Simulation summary

crystal; space group; case; functional; cell parameter a [Å]; lattice constant c [Å]; ⟨d⟩ from the doped site to its 4 NNs [Å]; relative change in mean atomic volume [%]
tetragonal lead titanate; P4mm; point defect In(Pb), 16.7% In; DFT (PBE); 3.832; 4.764; 2.297; -0.346